{"compound": "amorphous Al2O3 with 7.2 OH per 100 Å² of surface", "system": "MoCl5 adsorbed on a full inhibitor layer of iodoethane (bound by EtI + H* → C2H5* + HI; 4.5 per nm²), less one molecule per cell,, A = 1.11 nm² per cell", "method": "r2SCAN+rVV10", "remark": "not checked against measurements; a better pose may have been missed; one patch of a glass that a learned potential made; the slab has a lower form", "adsorption energy for molecular (undissociated) adsorption, negative if favorable [eV]": -0.72}
{"compound": "β-Ga2O3", "space_group": "C2/m", "system": "vacancy of Ga, on the Ga site with 4 O neighbours at a mean 1.84 Å, net spin 1 μB at charge -2 and 0 μB at charge -3, in a metastable form at charge -3", "method": "DD-r2SCAN + one-dimensional multiphonon theory with HSE06 coupling", "remark": "one charge is never the lowest (negative U); an unsure charge correction; such values missed their lab check badly, and real capture can be far faster", "σ_n (direct multiphonon, 300 K, q = -2) [cm²]": 1.1e-20}
{"compound": "glassy MgSiO3", "system": "reaction Si-O + NH3 → Si-NH2 + H-O of one molecule with one Si-O bond, transition state for attack on a representative 1.63 Å Si–O bond, attacked Si coordinated by 4 O, leaving O by 2 Si at 125° to that bond", "method": "r2SCAN+rVV10", "remark": "a learned potential made the glass; other bonds change too", "interatomic distance from the attacked Si center to the leaving-group O [Å]": 1.98, "interatomic distance from the attacked Si center to the N of the reacting molecule [Å]": 1.97, "separation between the incoming molecule's N and the transferred H [Å]": 1.45, "distance between the leaving-group oxygen and the transferring hydrogen [Å]": 1.05}
{"compound": "aluminum-doped Si3Ge (P-4m2) with [Al_Ge] = 1.5×10²¹ cm⁻³ (12.5% of that sublattice)", "system": "non-SOC calculation, ordered alloy host at its undoped r2SCAN lattice constants, periodic neutral impurity array", "method": "HSE06 on r2SCAN geometries", "remark": "not checked against measurements", "energy of the conduction valley at 0.33 of the way from Γ to Z relative to the band edge (undoped host) [eV]": 0.180, "change on doping in the energy of the conduction valley at 0.33 of the way from Γ to Z relative to the band edge [eV]": -0.040}
{"compound": "the gas-phase dissociative ionization e⁻ + RhI(CO)3 → Rh(CO)3 + I⁺ + 2 e⁻", "method": "ωB97M-V//ωB97X-D3(BJ)", "remark": "not checked against measurements; includes a large, rough spin-orbit shift", "thermochemical threshold at 0 K [eV]": 13.00}
{"compound": "CH3NCH adsorbed on Si-terminated CoSi2(111) with 13.5 × 10¹⁴ atoms/cm² of predeposited Si", "system": "in-plane cell area 1.12 nm²", "method": "rev-vdW-DF2", "remark": "this method missed its lab check on clean surfaces; the surface itself rearranges", "energy of formation from CH4(g), NH3(g) and H2(g) [eV]": 1.83, "adsorption energy penalty vs. the clean surface (positive = weaker binding) [eV]": -0.06}
{"compound": "gas-phase dissociative ionization e⁻ + SiMe2Br2 → SiMeBr2 + CH3⁺ + 2 e⁻", "method": "r2SCAN-D4//ωB97X-D3(BJ)", "remark": "not checked against measurements", "thermochemical threshold at 0 K [eV]": 13.71}
{"compound": "monoclinic HfO2", "system": "interstitial cobalt, spin-polarized, total moment 2 μB at charge state +1 and 1 μB at charge state 0, not the lowest-energy structure but a metastable one at charge state +1", "method": "hybrid DFT (HSE06)", "remark": "such energies were too low in their lab check", "vertical photoionisation energy for electron release from charge state 0 [eV]": 2.51}
{"compound": "aqueous equilibrium [VO(OH)3] + Cl⁻ + H2O + H⁺ ⇌ [VO2Cl(H2O)3]", "method": "PBE0-D3(BJ)/SMD//B3LYP-D4 with no outer waters and a literature proton hydration energy", "remark": "not checked against measurements, and ωB97M-V/SMD's mean absolute error on binding constants is 8.1 log units", "logarithm of the equilibrium constant (log_10 K) at 25 °C": -0.8}
{"compound": "cubic SiC", "space_group": "F-43m", "system": "coherent (111) twin boundary, rotation-type twin, biaxially compressed by 2% in the fault plane, boundary-to-boundary separation 36 Å", "method": "HSE06 on r2SCAN geometries", "remark": "not checked against measurements; a shift away from the gap comes only from the repetition; not converged with the faults' spacing", "theoretical band gap reduction [eV]": -0.057, "valence band maximum relative to that of the perfect crystal [eV]": 0.017, "conduction band offset relative to the perfect crystal (positive upward) [eV]": 0.074}
{"compound": "dissociative electron attachment to gas-phase AgF2 yielding F⁻ and AgF", "method": "B2GP-PLYP-D3(BJ)//ωB97X-D3(BJ)", "remark": "not checked against measurements", "thermochemical threshold at 0 K [eV]": -1.50}
{"compound": "gas-phase dissociation SiH2=NH⁻ → SiH2 + NH⁻", "system": "parent molecule: silanimine", "method": "ωB97M-V//ωB97X-D3(BJ)", "remark": "not checked against measurements", "energy of dissociation at 0 K [eV]": 4.63}
{"compound": "TaH(CH3)3Cl(ads) on Al3Ta(110) with Al termination", "method": "rev-vdW-DF2", "net Bader charge of the adsorbate [e]": -1.84, "work-function difference between the surface with and without the adsorbate, one adsorbate per 1.4 nm² [eV]": -0.18, "highest adsorbate normal-mode frequency (harmonic approximation) [cm⁻¹]": 3011}
{"compound": "C", "space_group": "Fd-3m", "system": "interstitial N, charge -1", "method": "hybrid DFT (HSE06)", "remark": "from a small supercell, whose images affect the defect strongly", "minimum principal value of the onsite force-constant tensor Φ_ii of the nitrogen atom [eV/Å²]": 12.0, "intermediate principal value of the onsite force-constant tensor Φ_ii of the nitrogen atom [eV/Å²]": 78.1, "on-site IFC of N (stiffest axis) [eV/Å²]": 104}
{"compound": "a-Si3N4 with 4.3 NH2/nm² and 4.3 NH/nm²", "system": "reaction [C2F3O2]* + MoCl5 → Cl* + [C2F3O2]MoCl4 at a full inhibitor layer of CF3COOH (bound by CF3COOH + NH2* → C2O2F3* + NH3; 3.4 per nm²), less one molecule per cell,, A = 1.16 nm² per cell", "method": "HSE06-D3(BJ)//r2SCAN+rVV10", "remark": "not checked against measurements; its edge-sharing tetrahedra may be unusually reactive; one patch of a glass that a learned potential made; the slab has a lower form", "E_TS relative to the separated reactants [eV]": 1.49, "transition-state energy relative to the adsorbed state [eV]": 2.64, "ΔE_rxn (separated reactants → adsorbed products) [eV]": -0.30, "overall reaction energy, separated reactants to separated products [eV]": 0.30}
{"compound": "an isolated pair of neutral Ga and Nb atoms", "system": "lowest electronic state found, classical scattering by the repulsive part of the potential, Nb striking Ga at rest, by laboratory energy", "method": "scalar-relativistic r2SCAN", "remark": "not checked against measurements", "nuclear stopping cross section at 233 eV [eV Å²]": 486, "nuclear stopping cross section at 700 eV [eV Å²]": 898, "nuclear stopping cross section at 2333 eV [eV Å²]": 1630, "nuclear stopping cross section at 6998 eV [eV Å²]": 2630}
{"compound": "yttrium-doped tetragonal ZrO2 (P42/nmc), 6.25% of cation sites, with O vacancies on 1.56% (compensating) plus 1.56% (uncompensated) of O sites", "system": "0 GPa, Zr30Y2O62 quasirandom supercell, single configuration", "method": "DFT (r2SCAN)", "remark": "not checked against measurements", "one third of the trace of the optical dielectric tensor": 5.21}
{"compound": "interstitial oxygen in amorphous indium gallium zinc oxide (In:Ga:Zn = 4:1:1)", "system": "defect charge state -1, O forming bonds of 1.99 Å with Ga and of 2.18 and 2.25 Å with In", "method": "DFT (r2SCAN)", "remark": "a learned potential made the glass", "Bader charge q_Bader of that O [e]": -0.97}
{"compound": "unsupported 6-cation-layer ZrO2 (-111) slab cleaved from the monoclinic P21/c phase", "system": "bare, doped with 1 Si for Zr per 44 Å² cell, dopants in the middle layers", "method": "r2SCAN+rVV10", "remark": "not checked against measurements", "site-averaged silicon effective coordination number": 4.0, "average Si bond length [Å]": 1.669, "average q_Bader(Si) [e]": 3.19, "change in bond vectors far from the dopant atoms (mean) [Å]": 0.08}
{"compound": "orthorhombic ScPtP", "space_group": "Pnma", "system": "r2SCAN-relaxed structure, b < a < c", "method": "r2SCAN + SOC", "remark": "its Fermi surface is small, so slight doping could change this greatly", "areal ballistic conductance for transport normal to the (111) plane [×10¹⁵ S/m²]": 0.0441}
{"compound": "Br in place of one N atom in the top plane of the TiN(100) surface", "system": "Br relaxes off the site", "method": "BEEF-vdW on rescaled rev-vdW-DF2 geometries", "remark": "the same calculation in rev-vdW-DF2 missed its lab check on pure metals", "substitution energy (Br taken from gaseous HBr minus ½ H2, N returned to gaseous NH3 minus 3/2 H2) [eV]": -0.50, "energy of segregation from the corresponding site 4.3 Å deep to this site (negative if favorable) [eV]": -6.87}
{"compound": "methylated amorphous SiO2 with 2.8 Si-CH3/nm² and 1.4 OH/nm² (model of SiOCH)", "system": "(diethylamino)trimethylsilane adsorbed, A = 1.45 nm² per cell", "method": "rev-vdW-DF2//r2SCAN+rVV10", "remark": "not checked against measurements; one patch of a glass that a learned potential made; the slab may have a lower form", "adsorption energy for molecular (undissociated) adsorption, negative if favorable [eV]": -0.82}
{"compound": "the gas-phase dissociation Co(allyl)(CO) → Co(allyl) + CO", "method": "PBE0-D3(BJ)//ωB97X-D3(BJ)", "remark": "not checked against measurements", "bond dissociation energy D_0 [eV]": 2.03}
{"compound": "dangling bond of Si3≡Si• type near the Si(001)/HfO2 interface", "system": "0.7 Å into the Si from interface 2, the lower (001) face of Si against HfO2, total charge 0, reaction: Si• + NH3 → Si-NH2 + H", "method": "HISS", "remark": "one path at one site in one model; the released atom ends up bonded, not free; not checked against measurements", "initial-state energy relative to the isolated neutral dangling bond and gas-phase NH3 [eV]": -0.61, "final-state energy relative to the isolated neutral dangling bond and gas-phase NH3 [eV]": -0.67}